[r²SCAN+rVV10] C₁₈H₁₃FO₂ [P2₁]: average Bader volume of C = 10.4 Å³, average Bader volume of H = 6.0 Å³, average Bader volume of O = 16.2 Å³, average Bader volume of F = 16.8 Å³
[r2SCAN meta-GGA] Ba₅Ga₂Sb [I4/mcm]: average Bader volume of Ba = 35.4 Å³, average Bader volume of Ga = 43.0 Å³, average Bader volume of Sb = 59.6 Å³
[r2SCAN meta-GGA] PdAu2In2 [R-3m]: average Bader volume of Pd = 18.2 Å³, average Bader volume of Au = 20.5 Å³, average Bader volume of In = 16.4 Å³
[r2SCAN meta-GGA] LaZn₂Ga₂ [I4/mmm]: average Bader volume of La = 22.9 Å³, average Bader volume of Zn = 17.7 Å³, average Bader volume of Ga = 19.6 Å³
[r2SCAN meta-GGA] SrCaCuAs₂ [Cmc2₁]: average Bader volume of Sr = 21.1 Å³, average Bader volume of Ca = 13.5 Å³, average Bader volume of Cu = 16.5 Å³, average Bader volume of As = 35.3 Å³
[r2SCAN meta-GGA] Ru₇B₃ [P6₃mc]: average Bader volume of Ru = 13.4 Å³, average Bader volume of B = 6.6 Å³
[r²SCAN+rVV10] FrV₅Te₈ [C2/m]: average Bader volume of Fr = 38.1 Å³, average Bader volume of V = 12.1 Å³, average Bader volume of Te = 35.4 Å³
[r²SCAN+U] Y₂BiFeO₇ [Imma]: average Bader volume of Y = 12.5 Å³, average Bader volume of Bi = 12.6 Å³, average Bader volume of Fe = 7.9 Å³, average Bader volume of O = 13.6 Å³
[r2SCAN meta-GGA] Mg₂ZnIn [P4/mmm]: average Bader volume of Mg = 7.4 Å³, average Bader volume of Zn = 28.2 Å³, average Bader volume of In = 37.1 Å³
[r2SCAN meta-GGA] Ta₄W₃Ru [Pmmm]: average Bader volume of Ta = 14.3 Å³, average Bader volume of W = 18.7 Å³, average Bader volume of Ru = 18.8 Å³
[r2SCAN meta-GGA] Ta₅AlP₂ [I4/mcm]: average Bader volume of Ta = 16.0 Å³, average Bader volume of Al = 14.0 Å³, average Bader volume of P = 16.1 Å³
[r2SCAN meta-GGA] RuPtCuSi [F-43m]: average Bader volume of Ru = 14.9 Å³, average Bader volume of Pt = 17.3 Å³, average Bader volume of Cu = 9.4 Å³, average Bader volume of Si = 9.7 Å³